Calculated properties

rhombohedral Sc4Pt2AgCu (R-3m, No. 166), neutral copper antisite on the silver site (Cu_Ag), relative to the pure elements, supercell of 32 atoms
functional: HSE06
remark: doubtful: it includes the strain energy of another functional's geometry
E_f: -0.1 eV